Computed values

## CoGe3 (Cmce)
r²SCAN results
calculated band gap: 0.00 eV

## BePTi(11-28) slab (P6_3/mmc)
r²SCAN results
surface energy: 0.95 J m⁻²